{"formula": "In0.938Mo0.062N", "sg": "P63mc", "case": "random alloy", "xc": "DFT (r2SCAN)", "atomic volume [Å^3/atom]": 16}
{"formula": "PbSe0.257Po0.743", "sg": "Fm-3m", "case": "random alloy", "xc": "r²SCAN+rVV10", "atomic volume [Å^3/atom]": 35}